{"formula": "diffusion of the pair of substitutional Ag and a vacancy on Si sites along the (211) twin boundary in C11b MoSi2", "xc": "RPBE", "remark": "not checked against measurements; may be too low, as the bulk's cell is small", "segregation energy relative to the same defect in bulk MoSi₂ (negative = favourable) [eV]": -3.11}